Calculated properties

With LAK with a full core hole on r2SCAN geometries, we obtain for an O atom (neighbours Ga at 1.85 Å (which has 5 O), Ga at 1.87 Å (4 O), In at 2.27 Å (6 O)) in amorphous multicomponent oxide with In, Ga and Zn cations in a mole ratio of 1:4:1 (pristine, quenched model 3, 1 eV broadening, energies calibrated against the measured ZnO peak) (remark: such values missed their lab check; a learned potential made the glass) an O K-edge absorption threshold (taken at a cross-section of 0.25 Mb) of 531.99 eV, an O K-edge XAS centroid (528–548 eV) of 538.61 eV, an oxygen K-edge absorption peak energy (1st of 3 peaks) of 533.6 eV, an O K-edge NEXAFS peak energy (2nd peak out of 3) of 538.3 eV and a photon energy at the 3rd of 3 O K-edge absorption maxima of 544.0 eV.

With r2SCAN with a full core hole, we obtain for an O atom (of a hydroxyl; neighbours Ga at 1.83 Å (which has 4 O), In at 2.18 Å (5 O); H at 0.986 Å; 0.99 Å from the defect) at interstitial H (charge +1; as a hydroxyl; nearest metals Ga at 2.3 Å, Ga at 2.5 Å, Zn at 2.6 Å, In at 2.7 Å and Zn at 3.2 Å) in amorphous In-Ga-Zn oxide (In:Ga:Zn = 2:2:1) (1 eV broadening, energy scale calibrated to ZnO's measured peak) (remark: such values missed their lab check; a learned potential made the glass) an O K-edge absorption threshold (taken at a cross-section of 0.25 Mb) of 533.56 eV, an O K-edge XAS centroid (528–548 eV) of 539.57 eV, an oxygen K-edge absorption peak energy (1st of 2 peaks) of 534.7 eV and an O K-edge NEXAFS peak energy (2nd peak out of 2) of 539.4 eV.

With LAK with a full core hole on r2SCAN geometries, we obtain for an O atom (neighbours Zn at 1.93 Å (which has 4 O), Zn at 1.97 Å (4 O), Zn at 1.98 Å (4 O), Zn at 2.04 Å (4 O)) in a-InZnO (In:Zn = 1:5) (pristine, quenched model 3, 1 eV broadening, energies calibrated against the measured ZnO peak) (remark: such values missed their lab check; a learned potential made the glass) an O K-edge absorption threshold (taken at a cross-section of 0.25 Mb) of 532.03 eV, an O K-edge XAS centroid (528–548 eV) of 538.48 eV, an oxygen K-edge absorption peak energy (1st of 3 peaks) of 534.3 eV, an O K-edge NEXAFS peak energy (2nd peak out of 3) of 535.9 eV and a photon energy at the 3rd of 3 O K-edge absorption maxima of 537.5 eV.

Calculations on an O atom (neighbours Ga at 1.87 Å (which has 4 O), In at 2.09 Å (6 O), In at 2.22 Å (6 O)) in am-InGaZnO4 (pristine, quenched model 8, 1 eV broadening, energies calibrated against the measured ZnO peak) with r2SCAN with half a core hole (remark: such values missed their lab check; a learned potential made the glass) yield an O K-edge absorption threshold (taken at a cross-section of 0.25 Mb) of 531.34 eV, an O K-edge XAS centroid (528–548 eV) of 538.79 eV, an oxygen K-edge absorption peak energy (1st of 2 peaks) of 533.3 eV and an O K-edge NEXAFS peak energy (2nd peak out of 2) of 537.5 eV.

With LAK with a full core hole on r2SCAN geometries, we obtain for an O atom (neighbours Ga at 1.84 Å (which has 4 O), Zn at 1.96 Å (4 O), In at 2.16 Å (5 O)) in amorphous In-Ga-Zn oxide (In:Ga:Zn = 1:3:6) (defect-free, quenched sample 7, 1 eV broadening, energy scale calibrated to ZnO's measured peak) (remark: such values missed their lab check; a learned potential made the glass) an O K-edge absorption threshold (taken at a cross-section of 0.25 Mb) of 531.91 eV, an O K-edge XAS centroid (528–548 eV) of 538.20 eV, an oxygen K-edge absorption peak energy (1st of 2 peaks) of 533.8 eV and an O K-edge NEXAFS peak energy (2nd peak out of 2) of 536.3 eV.

Calculations on an O atom (neighbours Ga at 1.85 Å (which has 4 O), Ga at 1.94 Å (5 O), Ga at 2.05 Å (5 O); 2.5 Å from the defect) at an O vacancy (charge +2; the missing O was bonded to 3 Ga; nearest metals Ga at 2.2 Å, Ga at 2.5 Å, Ga at 2.5 Å, Ga at 3.0 Å and Ga at 3.6 Å) in amorphous Ga2O3 (1 eV broadening, energy scale calibrated to ZnO's measured peak) with r2SCAN with half a core hole (remark: such values missed their lab check; a learned potential made the glass) yield an O K-edge absorption threshold (taken at a cross-section of 0.25 Mb) of 532.10 eV, an O K-edge XAS centroid (528–548 eV) of 539.00 eV, an oxygen K-edge absorption peak energy (1st of 3 peaks) of 535.5 eV, an O K-edge NEXAFS peak energy (2nd peak out of 3) of 538.8 eV and a photon energy at the 3rd of 3 O K-edge absorption maxima of 541.5 eV.

Calculations on an O atom (neighbours Ga at 1.88 Å (which has 4 O), In at 2.10 Å (6 O), In at 2.25 Å (5 O), Zn at 2.44 Å (5 O); 3.33 Å from the defect) at an O vacancy (charge +2; the missing O was bonded to 3 In and 1 Ga; nearest metals Ga at 2.0 Å, In at 2.3 Å, In at 2.4 Å, In at 2.9 Å and In at 3.5 Å) in amorphous multicomponent oxide with In, Ga and Zn cations in a mole ratio of 10:1:1 (convolved with a 1 eV broadening function, energies calibrated on the observed peak of ZnO) with r2SCAN with half a core hole (remark: such values missed their lab check; a learned potential made the glass; includes a lasting rearrangement of the glass) yield an O K-edge absorption threshold (taken at a cross-section of 0.25 Mb) of 531.61 eV, an O K-edge XAS centroid (528–548 eV) of 538.38 eV, an oxygen K-edge absorption peak energy (1st of 2 peaks) of 533.7 eV and an O K-edge NEXAFS peak energy (2nd peak out of 2) of 537.4 eV.

Calculations on an O atom (of a hydroxyl; neighbours In at 2.15 Å (which has 6 O), In at 2.16 Å (6 O); H at 0.969 Å; 0.97 Å from the defect) at interstitial H (charge +1; as a hydroxyl; nearest metals In at 2.5 Å, In at 2.6 Å, In at 2.8 Å, Ga at 2.9 Å and In at 3.0 Å) in a-InGaO (In:Ga = 2:1) (convolved with a 1 eV broadening function, energies calibrated on the observed peak of ZnO) with r2SCAN with a full core hole (remark: such values missed their lab check; a learned potential made the glass; includes a lasting rearrangement of the glass) yield an O K-edge absorption threshold (taken at a cross-section of 0.25 Mb) of 533.24 eV, an O K-edge XAS centroid (528–548 eV) of 539.19 eV, an oxygen K-edge absorption peak energy (1st of 3 peaks) of 535.8 eV, an O K-edge NEXAFS peak energy (2nd peak out of 3) of 541.0 eV and a photon energy at the 3rd of 3 O K-edge absorption maxima of 546.1 eV.

Calculations on an O atom (neighbours Ga at 1.82 Å (which has 4 O), In at 2.13 Å (6 O), In at 2.31 Å (5 O); 2.36 Å from the defect) at an O vacancy (charge 0; the missing O was bonded to 2 Ga and 1 Zn; nearest metals Ga at 1.4 Å, Ga at 1.5 Å, Zn at 2.1 Å, Ga at 2.8 Å and Ga at 3.7 Å) in amorphous multicomponent oxide with In, Ga and Zn cations in a mole ratio of 2:1:1 (convolved with a 1 eV broadening function, energies calibrated on the observed peak of ZnO) with LAK with a full core hole on r2SCAN geometries (remark: such values missed their lab check; a learned potential made the glass) yield an O K-edge absorption threshold (taken at a cross-section of 0.25 Mb) of 531.96 eV, an O K-edge XAS centroid (528–548 eV) of 538.36 eV and an O K-edge absorption peak energy (single peak) of 534.4 eV.

With r2SCAN with a full core hole, we obtain for an O atom (of a hydroxyl; neighbours In at 2.19 Å (which has 6 O), In at 2.24 Å (6 O), In at 2.48 Å (6 O); H at 0.979 Å; 0.98 Å from the defect) at interstitial H (charge +1; as a hydroxyl; nearest metals In at 2.5 Å, In at 2.7 Å, In at 2.9 Å, In at 3.0 Å and In at 3.1 Å) in a-InGaO (In:Ga = 3:1) (convolved with a 1 eV broadening function, energies calibrated on the observed peak of ZnO) (remark: such values missed their lab check; a learned potential made the glass) an O K-edge absorption threshold (taken at a cross-section of 0.25 Mb) of 533.10 eV, an O K-edge XAS centroid (528–548 eV) of 539.15 eV, an oxygen K-edge absorption peak energy (1st of 3 peaks) of 536.2 eV, an O K-edge NEXAFS peak energy (2nd peak out of 3) of 538.5 eV and a photon energy at the 3rd of 3 O K-edge absorption maxima of 540.3 eV.

With r2SCAN with half a core hole, we obtain for an O atom (neighbours Ga at 1.88 Å (which has 5 O), Zn at 1.90 Å (4 O), In at 2.27 Å (5 O), Zn at 2.28 Å (5 O)) in amorphous multicomponent oxide with In, Ga and Zn cations in a mole ratio of 2:3:1 (pristine, quenched model 1, 1 eV broadening, energies calibrated against the measured ZnO peak) (remark: such values missed their lab check; a learned potential made the glass) an O K-edge absorption threshold (taken at a cross-section of 0.25 Mb) of 531.73 eV, an O K-edge XAS centroid (528–548 eV) of 538.74 eV, an oxygen K-edge absorption peak energy (1st of 3 peaks) of 534.9 eV, an O K-edge NEXAFS peak energy (2nd peak out of 3) of 536.9 eV and a photon energy at the 3rd of 3 O K-edge absorption maxima of 540.9 eV.

With r2SCAN with half a core hole, we obtain for a random O atom in am-In2O3 (pristine) (remark: such values missed their lab check; a learned potential made the glass) a ⟨E_onset⟩ of the O K edge (mean of 56 sites, σ_abs = 0.25 Mb, broadening 1 eV, aligned to exp. ZnO peak) of 531.39 eV, an O K-edge onset (σ = 0.25 Mb, 1 eV broadening, calibrated to expt. ZnO peak, min. of 56 sites) of 530.79 eV, an O K-edge XANES onset energy (maximum across 56 sites, 0.25 Mb cross-section criterion, 1 eV broadening, energy scale aligned with the measured ZnO peak) of 532.09 eV, a spread (1 s.d.) of the X-ray absorption onset at the oxygen K edge among 56 sites of 0.31 eV, a mean O K-edge NEXAFS onset of the 19 sites having 3 In as bonded neighbours (threshold of 0.25 Mb, spectra broadened by 1 eV and calibrated to the experimental peak of ZnO) of 531.16 eV and a mean O K-edge NEXAFS onset of the 37 sites having 4 In as bonded neighbours (threshold of 0.25 Mb, spectra broadened by 1 eV and calibrated to the experimental peak of ZnO) of 531.51 eV.

With r2SCAN with a full core hole, we obtain for an O atom (neighbours Zn at 1.96 Å (which has 4 O), Zn at 2.00 Å (4 O), In at 2.14 Å (5 O), In at 2.35 Å (6 O)) in amorphous multicomponent oxide with In, Ga and Zn cations in a mole ratio of 5:1:6 (pristine, quenched model 5, 1 eV broadening, energies calibrated against the measured ZnO peak) (remark: such values missed their lab check; a learned potential made the glass) an O K-edge absorption threshold (taken at a cross-section of 0.25 Mb) of 531.82 eV, an O K-edge XAS centroid (528–548 eV) of 538.14 eV, an oxygen K-edge absorption peak energy (1st of 2 peaks) of 534.7 eV and an O K-edge NEXAFS peak energy (2nd peak out of 2) of 537.5 eV.

Calculations on an O atom (neighbours Zn at 1.96 Å (which has 4 O), In at 2.09 Å (5 O), In at 2.13 Å (6 O), In at 2.40 Å (6 O)) in amorphous multicomponent oxide with In, Ga and Zn cations in a mole ratio of 2:1:3 (pristine, quenched model 6, 1 eV broadening, energies calibrated against the measured ZnO peak) with r2SCAN with a full core hole (remark: such values missed their lab check; a learned potential made the glass) yield an O K-edge absorption threshold (taken at a cross-section of 0.25 Mb) of 531.71 eV, an O K-edge XAS centroid (528–548 eV) of 538.43 eV, an oxygen K-edge absorption peak energy (1st of 2 peaks) of 533.1 eV and an O K-edge NEXAFS peak energy (2nd peak out of 2) of 536.2 eV.

With r2SCAN with a full core hole, we obtain for an O atom (of a hydroxyl; neighbours Ga at 1.93 Å (which has 5 O), Zn at 2.02 Å (5 O), Zn at 2.14 Å (4 O); H at 0.983 Å; 0.98 Å from the defect) at interstitial H (charge +1; as a hydroxyl; nearest metals Zn at 2.3 Å, Ga at 2.6 Å, Ga at 2.6 Å, Zn at 2.6 Å and Zn at 2.7 Å) in a-GaZnO (Ga:Zn = 1:1) (convolved with a 1 eV broadening function, energies calibrated on the observed peak of ZnO) (remark: such values missed their lab check; a learned potential made the glass) an O K-edge absorption threshold (taken at a cross-section of 0.25 Mb) of 534.07 eV, an O K-edge XAS centroid (528–548 eV) of 539.93 eV, an oxygen K-edge absorption peak energy (1st of 2 peaks) of 536.6 eV and an O K-edge NEXAFS peak energy (2nd peak out of 2) of 539.7 eV.

With r2SCAN with a full core hole, we obtain for an O atom (neighbours Ga at 1.87 Å (which has 4 O), Ga at 1.87 Å (4 O), Zn at 1.92 Å (4 O)) in amorphous In-Ga-Zn oxide (In:Ga:Zn = 1:1:2) (defect-free, quenched sample 7, rearranged to a lower form, 1 eV broadening, energy scale calibrated to ZnO's measured peak) (remark: such values missed their lab check; a learned potential made the glass) an O K-edge absorption threshold (taken at a cross-section of 0.25 Mb) of 532.53 eV, an O K-edge XAS centroid (528–548 eV) of 538.57 eV, an oxygen K-edge absorption peak energy (1st of 2 peaks) of 536.3 eV and an O K-edge NEXAFS peak energy (2nd peak out of 2) of 539.3 eV.

Calculations on an O atom (neighbours Ga at 1.78 Å (which has 3 O), Zn at 1.94 Å (4 O), Zn at 2.05 Å (4 O); 2.56 Å from the defect) at an O vacancy (charge +2; the missing O was bonded to 1 Ga and 2 Zn; nearest metals Zn at 2.1 Å, Zn at 2.1 Å, Ga at 2.5 Å, Zn at 2.9 Å and Zn at 3.3 Å) in amorphous Ga-Zn oxide (Ga:Zn = 1:2) (1 eV broadening, energy scale calibrated to ZnO's measured peak) with r2SCAN with half a core hole (remark: such values missed their lab check; a learned potential made the glass; includes a lasting rearrangement of the glass) yield an O K-edge absorption threshold (taken at a cross-section of 0.25 Mb) of 531.68 eV, an O K-edge XAS centroid (528–548 eV) of 538.69 eV, an oxygen K-edge absorption peak energy (1st of 4 peaks) of 533.2 eV, an O K-edge NEXAFS peak energy (2nd peak out of 4) of 535.3 eV, a photon energy at the 3rd of 4 O K-edge absorption maxima of 540.0 eV and an O K-edge XANES peak energy (peak 4 of 4) of 544.2 eV.

With r2SCAN with half a core hole, we obtain for an O atom (neighbours Ga at 1.96 Å (which has 4 O), Ga at 2.00 Å (4 O), In at 2.15 Å (5 O), In at 2.23 Å (6 O); 2.98 Å from the defect) at an O vacancy (charge +2; the missing O was bonded to 1 In and 2 Ga; nearest metals In at 2.2 Å, Ga at 2.4 Å, Ga at 2.8 Å, In at 2.9 Å and In at 3.4 Å) in a-InGaO (In:Ga = 1:1) (convolved with a 1 eV broadening function, energies calibrated on the observed peak of ZnO) (remark: such values missed their lab check; a learned potential made the glass; includes a lasting rearrangement of the glass) an O K-edge absorption threshold (taken at a cross-section of 0.25 Mb) of 532.67 eV, an O K-edge XAS centroid (528–548 eV) of 538.80 eV, an oxygen K-edge absorption peak energy (1st of 3 peaks) of 534.4 eV, an O K-edge NEXAFS peak energy (2nd peak out of 3) of 536.9 eV and a photon energy at the 3rd of 3 O K-edge absorption maxima of 539.6 eV.

Calculations on an O atom (neighbours Zn at 1.84 Å (which has 3 O), Zn at 1.89 Å (4 O), Zn at 1.94 Å (4 O); 2.89 Å from the defect) at an O vacancy (charge 0; the missing O was bonded to 1 Ga and 2 Zn; nearest metals Ga at 1.6 Å, Zn at 1.7 Å, Zn at 2.4 Å, Zn at 2.8 Å and Zn at 2.8 Å) in a-GaZnO (Ga:Zn = 1:5) (convolved with a 1 eV broadening function, energies calibrated on the observed peak of ZnO) with r2SCAN with a full core hole (remark: such values missed their lab check; a learned potential made the glass) yield an O K-edge absorption threshold (taken at a cross-section of 0.25 Mb) of 531.23 eV, an O K-edge XAS centroid (528–548 eV) of 538.54 eV, an oxygen K-edge absorption peak energy (1st of 2 peaks) of 533.6 eV and an O K-edge NEXAFS peak energy (2nd peak out of 2) of 536.6 eV.

Calculations on an O atom (neighbours Ga at 1.83 Å (which has 4 O), In at 2.12 Å (5 O), In at 2.26 Å (6 O)) in a-InGaO (In:Ga = 1:2) (pristine, quenched model 5, 1 eV broadening, energies calibrated against the measured ZnO peak) with r2SCAN with half a core hole (remark: such values missed their lab check; a learned potential made the glass) yield an O K-edge absorption threshold (taken at a cross-section of 0.25 Mb) of 532.07 eV, an O K-edge XAS centroid (528–548 eV) of 538.28 eV, an oxygen K-edge absorption peak energy (1st of 2 peaks) of 534.5 eV and an O K-edge NEXAFS peak energy (2nd peak out of 2) of 537.0 eV.

With LAK with a full core hole on r2SCAN geometries, we obtain for an O atom (neighbours Zn at 1.92 Å (which has 4 O), Zn at 1.94 Å (4 O), In at 2.09 Å (5 O), Zn at 2.10 Å (5 O)) in a-InZnO (In:Zn = 1:2) (pristine, quenched model 4, 1 eV broadening, energies calibrated against the measured ZnO peak) (remark: such values missed their lab check; a learned potential made the glass) an O K-edge absorption threshold (taken at a cross-section of 0.25 Mb) of 532.12 eV, an O K-edge XAS centroid (528–548 eV) of 538.75 eV, an oxygen K-edge absorption peak energy (1st of 3 peaks) of 534.5 eV, an O K-edge NEXAFS peak energy (2nd peak out of 3) of 540.7 eV and a photon energy at the 3rd of 3 O K-edge absorption maxima of 546.8 eV.

Calculations on an O atom (neighbours In at 2.16 Å (which has 6 O), In at 2.16 Å (6 O), In at 2.18 Å (6 O)) in a-InZnO (In:Zn = 5:1) (pristine, quenched model 5, 1 eV broadening, energies calibrated against the measured ZnO peak) with r2SCAN with half a core hole (remark: such values missed their lab check; a learned potential made the glass) yield an O K-edge absorption threshold (taken at a cross-section of 0.25 Mb) of 530.59 eV, an O K-edge XAS centroid (528–548 eV) of 538.01 eV, an oxygen K-edge absorption peak energy (1st of 3 peaks) of 532.6 eV, an O K-edge NEXAFS peak energy (2nd peak out of 3) of 537.1 eV and a photon energy at the 3rd of 3 O K-edge absorption maxima of 543.0 eV.

With r2SCAN with a full core hole, we obtain for an O atom (neighbours Ga at 1.82 Å (which has 4 O), Ga at 1.83 Å (4 O), Zn at 2.02 Å (4 O); 2.28 Å from the defect) at an O vacancy (charge +2; the missing O was bonded to 3 Ga; nearest metals Ga at 2.3 Å, Ga at 2.4 Å, Ga at 2.7 Å, Zn at 2.9 Å and Ga at 3.1 Å) in a-GaZnO (Ga:Zn = 2:1) (convolved with a 1 eV broadening function, energies calibrated on the observed peak of ZnO) (remark: such values missed their lab check; a learned potential made the glass; includes a lasting rearrangement of the glass) an O K-edge absorption threshold (taken at a cross-section of 0.25 Mb) of 532.76 eV, an O K-edge XAS centroid (528–548 eV) of 538.82 eV, an oxygen K-edge absorption peak energy (1st of 4 peaks) of 535.5 eV, an O K-edge NEXAFS peak energy (2nd peak out of 4) of 538.6 eV, a photon energy at the 3rd of 4 O K-edge absorption maxima of 541.7 eV and an O K-edge XANES peak energy (peak 4 of 4) of 546.6 eV.

With LAK with a full core hole on r2SCAN geometries, we obtain for an O atom (neighbours Ga at 1.88 Å (which has 4 O), Ga at 1.92 Å (5 O), Ga at 1.92 Å (5 O)) in a-InGaO (In:Ga = 1:5) (pristine, quenched model 4, 1 eV broadening, energies calibrated against the measured ZnO peak) (remark: such values missed their lab check; a learned potential made the glass) an O K-edge absorption threshold (taken at a cross-section of 0.25 Mb) of 532.80 eV, an O K-edge XAS centroid (528–548 eV) of 538.93 eV, an oxygen K-edge absorption peak energy (1st of 3 peaks) of 534.5 eV, an O K-edge NEXAFS peak energy (2nd peak out of 3) of 537.5 eV and a photon energy at the 3rd of 3 O K-edge absorption maxima of 541.3 eV.

Calculations on an O atom (neighbours Ga at 1.80 Å (which has 4 O), Ga at 1.91 Å (5 O), In at 2.08 Å (5 O)) in amorphous multicomponent oxide with In, Ga and Zn cations in a mole ratio of 4:1:1 (pristine, quenched model 6, 1 eV broadening, energies calibrated against the measured ZnO peak) with LAK with a full core hole on r2SCAN geometries (remark: such values missed their lab check; a learned potential made the glass) yield an O K-edge absorption threshold (taken at a cross-section of 0.25 Mb) of 532.29 eV, an O K-edge XAS centroid (528–548 eV) of 538.94 eV, an oxygen K-edge absorption peak energy (1st of 2 peaks) of 534.6 eV and an O K-edge NEXAFS peak energy (2nd peak out of 2) of 539.6 eV.

With r2SCAN with half a core hole, we obtain for an O atom (neighbours Ga at 1.85 Å (which has 4 O), In at 2.12 Å (5 O), In at 2.25 Å (6 O)) in amorphous multicomponent oxide with In, Ga and Zn cations in a mole ratio of 3:2:1 (pristine, quenched model 8, 1 eV broadening, energies calibrated against the measured ZnO peak) (remark: such values missed their lab check; a learned potential made the glass) an O K-edge absorption threshold (taken at a cross-section of 0.25 Mb) of 531.59 eV, an O K-edge XAS centroid (528–548 eV) of 538.28 eV, an oxygen K-edge absorption peak energy (1st of 4 peaks) of 533.8 eV, an O K-edge NEXAFS peak energy (2nd peak out of 4) of 536.7 eV, a photon energy at the 3rd of 4 O K-edge absorption maxima of 538.4 eV and an O K-edge XANES peak energy (peak 4 of 4) of 544.4 eV.

Calculations on an O atom (neighbours Ga at 1.85 Å (which has 4 O), In at 2.07 Å (6 O), In at 2.14 Å (6 O)) in amorphous multicomponent oxide with In, Ga and Zn cations in a mole ratio of 3:1:1 (pristine, quenched model 5, 1 eV broadening, energies calibrated against the measured ZnO peak) with r2SCAN with a full core hole (remark: such values missed their lab check; a learned potential made the glass) yield an O K-edge absorption threshold (taken at a cross-section of 0.25 Mb) of 531.96 eV, an O K-edge XAS centroid (528–548 eV) of 538.33 eV, an oxygen K-edge absorption peak energy (1st of 2 peaks) of 534.7 eV and an O K-edge NEXAFS peak energy (2nd peak out of 2) of 538.5 eV.

Calculations on an O atom (neighbours Ga at 1.87 Å (which has 4 O), Ga at 1.87 Å (4 O), Zn at 1.97 Å (4 O); 2.53 Å from the defect) at an O vacancy (charge 0; the missing O was bonded to 2 Ga and 1 Zn; nearest metals Ga at 1.4 Å, Ga at 1.6 Å, Zn at 2.3 Å, Ga at 2.8 Å and Ga at 3.2 Å) in a-GaZnO (Ga:Zn = 5:1) (convolved with a 1 eV broadening function, energies calibrated on the observed peak of ZnO) with r2SCAN with half a core hole (remark: such values missed their lab check; a learned potential made the glass) yield an O K-edge absorption threshold (taken at a cross-section of 0.25 Mb) of 533.01 eV, an O K-edge XAS centroid (528–548 eV) of 539.00 eV, an oxygen K-edge absorption peak energy (1st of 3 peaks) of 535.6 eV, an O K-edge NEXAFS peak energy (2nd peak out of 3) of 541.7 eV and a photon energy at the 3rd of 3 O K-edge absorption maxima of 546.1 eV.

Calculations on an O atom (neighbours Zn at 1.93 Å (which has 4 O), In at 2.04 Å (5 O), In at 2.20 Å (6 O)) in amorphous multicomponent oxide with In, Ga and Zn cations in a mole ratio of 2:1:2 (pristine, quenched model 6, 1 eV broadening, energies calibrated against the measured ZnO peak) with r2SCAN with half a core hole (remark: such values missed their lab check; a learned potential made the glass) yield an O K-edge absorption threshold (taken at a cross-section of 0.25 Mb) of 531.08 eV, an O K-edge XAS centroid (528–548 eV) of 538.41 eV, an oxygen K-edge absorption peak energy (1st of 4 peaks) of 535.9 eV, an O K-edge NEXAFS peak energy (2nd peak out of 4) of 539.3 eV, a photon energy at the 3rd of 4 O K-edge absorption maxima of 542.4 eV and an O K-edge XANES peak energy (peak 4 of 4) of 545.1 eV.

Calculations on an O atom (neighbours Ga at 1.83 Å (which has 4 O), Ga at 1.83 Å (4 O), Zn at 1.92 Å (4 O)) in amorphous multicomponent oxide with In, Ga and Zn cations in a mole ratio of 1:3:2 (pristine, quenched model 8, 1 eV broadening, energies calibrated against the measured ZnO peak) with r2SCAN with a full core hole (remark: such values missed their lab check; a learned potential made the glass) yield an O K-edge absorption threshold (taken at a cross-section of 0.25 Mb) of 533.02 eV, an O K-edge XAS centroid (528–548 eV) of 538.65 eV, an oxygen K-edge absorption peak energy (1st of 2 peaks) of 537.0 eV and an O K-edge NEXAFS peak energy (2nd peak out of 2) of 545.2 eV.

With r2SCAN with half a core hole, we obtain for an O atom (of a hydroxyl; neighbours In at 2.26 Å (which has 5 O), In at 2.27 Å (6 O), In at 2.37 Å (6 O); H at 0.978 Å; 0.98 Å from the defect) at interstitial H (charge +1; as a hydroxyl; nearest metals In at 2.6 Å, In at 2.7 Å, In at 2.7 Å, In at 2.8 Å and In at 2.9 Å) in a-InZnO (In:Zn = 1:1) (convolved with a 1 eV broadening function, energies calibrated on the observed peak of ZnO) (remark: such values missed their lab check; a learned potential made the glass) an O K-edge absorption threshold (taken at a cross-section of 0.25 Mb) of 533.16 eV, an O K-edge XAS centroid (528–548 eV) of 539.46 eV, an oxygen K-edge absorption peak energy (1st of 2 peaks) of 535.0 eV and an O K-edge NEXAFS peak energy (2nd peak out of 2) of 539.3 eV.

Calculations on an O atom (neighbours Ga at 1.95 Å (which has 5 O), Zn at 1.97 Å (4 O), In at 2.17 Å (6 O), In at 2.43 Å (6 O)) in amorphous multicomponent oxide with In, Ga and Zn cations in a mole ratio of 3:1:2 (pristine, quenched model 2, 1 eV broadening, energies calibrated against the measured ZnO peak) with LAK with a full core hole on r2SCAN geometries (remark: such values missed their lab check; a learned potential made the glass) yield an O K-edge absorption threshold (taken at a cross-section of 0.25 Mb) of 532.05 eV, an O K-edge XAS centroid (528–548 eV) of 538.24 eV, an oxygen K-edge absorption peak energy (1st of 5 peaks) of 533.2 eV, an O K-edge NEXAFS peak energy (2nd peak out of 5) of 534.7 eV, a photon energy at the 3rd of 5 O K-edge absorption maxima of 536.9 eV and an O K-edge XANES peak energy (peak 4 of 5) of 540.0 eV.